DFT results

Crystal  Case  Theory  Remark  Result
a free-standing (101) film of 8 cation layers cut from polar orthorhombic (Pca21) ZrO2  polar axis c, with 2 H2O taken up on each face and 1 × (H⁺ taken off on the positive face and H⁺ added on the negative face) per 37 Å² cell  one-shot HSE06 on r2SCAN+rVV10 orbitals and geometries  not checked against measurements; the bare film is only metastable  change in total energy per cell when the adsorbate-free film takes up H₂O (negative if stabilizing) -7.172 eV
a free-standing (001) film of 6 cation layers cut from polar orthorhombic (Pca21) HfO2  polar axis c, 1×2 cell, with 1 × (F⁻ added on the positive face and O replaced by F on the negative face) per 52 Å² cell  LDA on r2SCAN+rVV10 geometries  not checked against measurements; includes the effect of the field from its faces' net charge; rough, as the bare film leaves this phase  surface charge-pair formation energy E_f with respect to the clean film (per pair, HF in, H₂O out, favorable if negative) -0.868 eV
a free-standing (001) film of 6 cation layers cut from polar orthorhombic (Pca21) Hf0.5Zr0.5O2  polar axis c, Hf and Zr in alternate planes, with 1 × (O replaced by NH) on each face per 26 Å² cell, faces named by its polarization as cut  r2SCAN+rVV10  not checked against measurements; the film left that phase as it relaxed, and what it became depends on the search; rough, as the bare film leaves this phase  reaction energy relative to the bare film per O replaced by NH, with NH₃ consumed and H₂O released (negative if favorable) 1.133 eV
substrate-free film of 6 cation layers cut parallel to (0001) from a wurtzite-type AlN crystal (P63mc)  2×2 cell, with 2 × (F⁻ added on the positive face and H⁺ added on the negative face) per 33 Å² cell  r2SCAN+rVV10  not checked against measurements; includes the effect of the field from its faces' net charge; the bare film is only metastable  HF uptake energy of the bare film, normalised to the number of charge pairs placed on its faces (negative if favourable) -6.363 eV